Calculated properties

r2SCAN gives Y2WMoSi2C (Cm) a modulus of rigidity of 80.6 GPa, an elastic modulus (E) of 205 GPa, a Poisson ratio (ν) of 0.27, a crystal density of 7.10 g/cc, a bulk modulus B of 149 GPa and an elastic anisotropy (universal index) of 0.68.